DFT results

We ran ωB97M-V//ωB97X-D3(BJ) on gaseous FeOCl (name: chlorooxoiron) (remark: not checked against measurements) and found that its VDE of the anion is 2.87 eV.

When Si–Ge bond cleavage in Si(GeH3)F2-GeH3 (a cluster model of SiGe) by F⁻ in aqueous solution (3 further explicit waters, etchant at 1 mol/L, associative path) is calculated with ωB97M-V/C-PCM//B3LYP-D4 (remark: this method missed its lab check; no saddle was found, so a constrained structure stands in for it; in ωB97M-V/SMD it lies below a neighboring minimum, so is no barrier from that side), the ΔG(isolated reactants → TS3) at 25 °C with the Si-O bond forming in TS3 is 16.3 kJ/mol.

When the gas-phase dissociative ionization e⁻ + PtMe2(cod) → PtMe2⁺ + cod + 2 e⁻ (cod: 1,5-cyclooctadiene) is calculated with B2GP-PLYP-D3(BJ)//ωB97X-D3(BJ) (remark: not checked against measurements), the thermodynamic threshold energy at 0 K is 11.11 eV.

We ran HSE06 on r²SCAN geometries on an O atom (bonded to 1 In, 1 Ga and 1 Zn; 2.90 Å from the defect) at an O vacancy holding one H (charge -1; as H on metal; the missing O was bonded to 1 In and 2 Ga; nearest metals Ga at 1.8 Å, Ga at 1.8 Å, In at 2.1 Å, Ga at 3.6 Å and Ga at 3.6 Å) in amorphous In-Ga-Zn oxide (In:Ga:Zn = 2:3:1) (remark: such values missed their lab check; a learned potential made the glass; it may ionize in a larger cell; metals trap two of the electrons, and in HSE06 such forms are almost never as stable as charge +1) and found that its oxygen-17 quadrupolar coupling C_Q is 3.82 MHz.

We ran ωB97M-V//ωB97X-D3(BJ) on the gas-phase dissociation PbMe⁺ → Pb + CH3⁺ (remark: not checked against measurements; an atom's spin-orbit lowering may be too small) and found that its reaction energy for dissociation at 0 K is 4.62 eV.

When a vacancy of C next to interstitial H in C (space group Fd-3m) (charge 0, spin 3/2, about C3v symmetry) is calculated with r²SCAN on HSE06 geometries (remark: a state with opposed spins is lower; not HSE06's ground state), the integrated spin density summed over all C sites is 2.82 electrons and the integrated spin density summed over all H sites is 0.18 electrons.

We ran HSE06 on interstitial N in monoclinic HfO2 (space group P21/c) (net spin 0 μB at charge +1 and 1 μB at charge 0, in a metastable form at charge 0) (remark: depends on the cell's size; the host also self-traps holes; such energies were too low in their lab check) and found that its vertical emission energy for radiative hole capture at charge state 0 is 4.59 eV.

We ran RPBE on r²SCAN+rVV10 geometries on a shorted capacitor of polar (Pca21) Hf0.5Zr0.5O2 (111) between Ru(0001) electrodes (6 cation planes thick, ordered alloy, hcp Ru strained to fit the film, abrupt single-domain model, polarization counted from cubic fluorite, with 1/2 O added and 1/2 H added for each outermost cation at its top interface, polarized away from the top interface) (remark: not checked against measurements; includes any change in the interface's reconstruction) and found that its energy change from the stoichiometric interface (relative to O2 and H2 at 0 K, uncorrected) is -2.09 eV per OH added.

When the gas-phase dissociation InMe2(acac)⁻ → InMe2 + acac⁻ (acac: acetylacetonato) is calculated with ωB97M-V//ωB97X-D3(BJ) (remark: not checked against measurements), the reaction energy for dissociation at 0 K is 1.58 eV.

When the reaction MoOF4 → MoOF3* + F* at a full inhibitor layer of aniline (bound by aniline → C6H6N* + ½ H2; 4.5 per nm²) on clean TiN(100) (1.78 nm² cell, gas at 10 Pa) is calculated with transition-state theory on r²SCAN+rVV10 (remark: not checked against measurements; from a constrained structure, not a true saddle; other bonds change too; the adsorbed precursor is ionized, so this holds only at about one per cell; the inhibitors move aside, over an unknown barrier; the top may be a constrained point on the way into the layer; with estimated vibrations), the common logarithm of the net per-site reaction rate in s⁻¹ at 250 °C, competition from other reactions ignored is -4.8, the common logarithm of the net per-site reaction rate in s⁻¹ at 400 °C, competition from other reactions ignored is -3.8 and the common logarithm of the net per-site reaction rate in s⁻¹ at 550 °C, competition from other reactions ignored is -3.0.

We ran LAK on r²SCAN geometries on a Ga atom (bonded to 4 O; 3.93 Å from the defect) at an O vacancy (charge 0; the missing O was bonded to 3 Ga; nearest metals Ga at 1.4 Å, Ga at 1.6 Å, Ga at 2.1 Å, Ga at 2.8 Å and Ga at 3.4 Å) in In-Ga-Zn oxide (amorphous, 1:4:1 metal atomic ratio) (remark: such values missed their lab check; a learned potential made the glass) and found that its gallium-71 quadrupolar coupling C_Q is 16.8 MHz.

When the gas-phase reaction Al(N(CH3)2)2(CH3O) → Al(N(CH3)2)(CH3O) + N(CH3)2 is calculated with a collision-limit estimate on CCSD(T)//PBE0-D3(BJ) with Lindemann falloff (remark: not checked against measurements), the log10 of the upper limit to the rate constant in s⁻¹ at 300 °C in 100 Pa of N2 is -15.1.

When an O atom (neighbours Ga at 1.83 Å (which has 4 O), Ga at 1.84 Å (4 O), In at 2.32 Å (5 O); 2.65 Å from the defect) at interstitial H (charge -1; as H on metal; nearest metals Zn at 1.7 Å, In at 1.9 Å, Zn at 3.2 Å, Ga at 3.3 Å and Ga at 3.3 Å) in In-Ga-Zn oxide (amorphous, 1:1:2 metal atomic ratio) is calculated with HSE06 ΔSCF on r²SCAN geometries (remark: not checked against measurements; a learned potential made the glass; usually not the lowest form at this charge; without the cell's charged background, about 0.2 eV higher per unit of positive charge), the EB(O 1s) − ⟨EB(O 1s, defect-free film)⟩ is 0.19 eV.

When single-layer CuInP2S6 with the CuInP2S6 structure (at -4% biaxial strain, relaxed from a polar start, dipole pointing up) is calculated with r²SCAN+rVV10 (remark: not checked against measurements), the absolute Γ-point VBM position (referenced to the vacuum above) is -5.684 eV and the conduction band edge at Γ with respect to the vacuum level above the slab is -3.404 eV.

We ran PBE0-D3(BJ)//ωB97X-D3(BJ) on the reaction C6F12O(g) + e⁻ → CF3CF2C(O)C(CF3)2⁻(g) + F(g) (parent molecule: perfluoro(2-methyl-3-pentanone)) (remark: not checked against measurements) and found that its thermodynamic threshold energy at 0 K is 0.16 eV.

We ran HSE06-D3(BJ)//r²SCAN+rVV10 with a ωB97M-V cluster correction on the reaction Si2H6(g) → SiH3* + SiH3* (dissociative adsorption) at the two atoms of one dimer (bare Si and bare Si) on otherwise H-covered Si(001)-2×1, with one C atom just under the site (2.36 nm² cell) (remark: not checked against measurements) and found that its adsorption energy prior to reaction, negative for binding is -0.61 eV and its energy change on going from the separated reactants to the product is -2.80 eV.

We ran rev-vdW-DF2//r²SCAN+rVV10 on the etch step (*Si)2SiF2 + F(g) → (*Si)SiF3 + *Si• (F• breaking the Si-Si back bond; once the site has reacted with 1 F2) on Si(111) with a full layer of F, one on each top Si atom (1.15 nm² cell) (remark: not checked against measurements; an adsorbed atom starts beneath the surface; the path was followed in a higher electronic state) and found that its energy change from the separated reactants to the product is -4.36 eV.

We ran ωB97M-V//ωB97X-D3(BJ) on the gas-phase dissociative ionization e⁻ + MnF → Mn + F⁺ + 2 e⁻ (remark: not checked against measurements) and found that its thermodynamic threshold energy at 0 K is 21.83 eV.

When the WCl6 + Si2H6 → WHCl5 + SiH3SiH2Cl TS (ligand exchange, gas phase) (singlet path) is calculated with ωB97X-D3(BJ), the r_Si–Cl (forming bond) is 2.62 Å and the Si–Cl Mayer bond order (forming bond) is 0.32.

When an O atom (bonded to 1 In and 2 Zn at 1.90 to 2.01 Å) in low-density amorphous structure of InGaZnO4 at 5.24 grams per cubic centimetre (defect-free, quenched sample 6) is calculated with LAK on r²SCAN geometries (remark: such values missed their lab check; a learned potential made the glass), the oxygen-17 quadrupolar coupling C_Q is 5.21 MHz.

When one Ne atom in low-k organosilicate glass (SiCOH) with a 2:3 CH3:Si ratio (Si27C18O45H54 supercell) (at one cell's bottleneck, centred 1.88 Å from the nearest atom of the undisturbed glass, closest contact Ne to H 2.09 Å, at the transition state) is calculated with r²SCAN+rVV10 (remark: the glass is a bond-switching model), the neon partial charge from Bader analysis is -0.03 e, the largest single-atom displacement of the glass network is 0.36 Å and the deformation energy of the glass is 0.09 eV.

When BH-covered Ru(10-15) (1.35 nm² cell) is calculated with rev-vdW-DF2, the surface work function at 0.7 adsorbates/nm² is 4.91 eV, the mean Bader charge per adsorbate at 0.7 per nm² is -0.19 e, the surface work function at 3.0 adsorbates/nm² is 5.02 eV, the mean Bader charge per adsorbate at 3.0 per nm² is -0.10 e, the surface work function at 5.9 adsorbates/nm² is 5.19 eV and the mean Bader charge per adsorbate at 5.9 per nm² is -0.12 e.

We ran ωB97M-V//ωB97X-D3(BJ) on the electron-induced heterolytic cleavage ZrCl(OH)2 → Zr(OH)2⁺ + Cl⁻ in the gas phase (remark: not checked against measurements) and found that its thermodynamic threshold energy at 0 K is 7.98 eV.

We ran HSE06 on interstitial H in β-Si3N4 (space group P63/m, #176) (net spin 0 μB at charge +1 and 1 μB at charge 0, in a metastable form at charge 0) (remark: one charge is never the lowest (negative U); from an extrapolated curve; such values missed their lab check) and found that its reorganization energy in charge state 0, from the optimized geometry of charge state +1 is 1.22 eV and its Huang–Rhys factor for lattice relaxation after the charge-state change +1 → 0, evaluated in charge state 0 is 22.

When N substituting for O next to interstitial H in zircon-type HfSiO4 (charge +2, C1 symmetry) is calculated with RPBE at r²SCAN's lattice, the H...O separation between the hydrogen of the defect and the closest acceptor it points towards is 1.966 Å and the N-H bond distance at the defect site is 1.035 Å.

When Zr substituting for Ga in GaP (gallium phosphide) is calculated with DD-RSH-CAM (remark: this method missed its lab check), the highest stable charge state is 1 e and the lower end of the stable charge-state range is -1 e.

When As substituting for Al in α-Al2O3 (charge +2, atom: Al with 6 O at 1.81 to 2.06 Å, 2.7 Å from the defect) is calculated with r²SCAN ΔSCF (remark: such values missed their lab check, which had only other elements), the ΔBE(Al 2p) vs. defect-free bulk is 1.10 eV, the initial-state term of ΔEB(Al 2p) (defective minus perfect crystal) is 1.10 eV and the ΔEB(Al 2p) due to final-state effects (vs. the pristine host) is 0.00 eV.

When Si3Ge (P-4m2) with In on 1.04% of the Si sites (3.8×10²⁰ cm⁻³) (ordered alloy, periodic array of neutral dopants, site beside 2 Si and 2 Ge, at the undoped r2SCAN lattice, site symmetry mm2, no spin-orbit coupling) is calculated with LAK on r²SCAN geometries (remark: not checked against measurements; another form is close in energy, and other methods may prefer it), the VBM energy of the doped crystal relative to the pristine VBM, after alignment at the host cores is 0.145 eV, the spectral weight PKm(k) of the valence band edge state is 79 %, the projection of the VBM state onto In is 6.9 %, the doping-induced conduction band edge shift (aligned at the host cores) is 0.020 eV, the CBM spectral weight is 98 % and the In-projected weight of the conduction-band edge is 0.5 %.

When an In atom (neighbours O at 2.03, 2.06, 2.14 and 2.17 Å; nearest metal In at 3.16 Å; 2.7 Å from the defect) at an O vacancy (charge +1; the missing O was bonded to 2 In, 1 Ga and 1 Zn; nearest metals Ga at 2.0 Å, Zn at 2.5 Å, In at 2.7 Å, In at 3.1 Å and In at 3.6 Å) in amorphous In-Ga-Zn oxide (In:Ga:Zn = 3:2:1) is calculated with r²SCAN (remark: not checked against measurements; a learned potential made the glass; it may ionize in a larger cell; this method's Ga and In couplings were 30 to 70% too small in two measured radicals; the isotropic part lacks core polarization; this form is never the stable one in HSE06), the isotropic part of the ¹¹⁵In hyperfine tensor is 151 MHz, the principal value of A(¹¹⁵In) with the smallest magnitude is 147 MHz, the intermediate-magnitude principal value of the ¹¹⁵In hyperfine tensor is 147 MHz and the ¹¹⁵In HFCC (largest-magnitude principal component) is 160 MHz.

When a regular O atom near the interface of amorphous HfO2 on amorphous In3GaZn2O8 (0.5 Å into the amorphous In3GaZn2O8 from interface 1, total charge +1, reaction: O-H → H on another O, sought towards the channel's middle) is calculated with r²SCAN + harmonic transition-state theory (remark: one path at one site in one model; only H's modes are counted; no tunnelling; not checked against measurements), the kH/kD for the reverse reaction at 125 °C is 3.8 and the kH/kD for the reverse reaction at 400 °C is 2.4.

When (ethylcyclopentadienyl)(pyrrolyl)ruthenium adsorbed on non-crystalline Ta2O5 with 4.7 surface OH groups per square nanometer (1.27 nm² cell) is calculated with transition-state theory on optB88-vdW//r²SCAN+rVV10 (remark: not checked against measurements; one patch of a glass that a learned potential made; the slab has a lower form), the molecular desorption activation energy from the local Arrhenius slope at 250 °C is 2.01 eV, the log10 of the molecular desorption rate constant in s⁻¹ at 150 °C is -5.2, the log10 of the molecular desorption rate constant in s⁻¹ at 250 °C is -0.6, the log10 of the molecular desorption rate constant in s⁻¹ at 350 °C is 2.5 and the log10 of the molecular desorption rate constant in s⁻¹ at 450 °C is 4.7.

We ran RPBE on r²SCAN+rVV10 geometries on single Ti atom on freestanding pristine monolayer 1T-PtSe2 (remark: the same calculation in r2SCAN+rVV10 missed its lab check; may not be converged) and found that its energy at the top of the pass-through barrier, relative to the atom far from the sheet is -3.65 eV.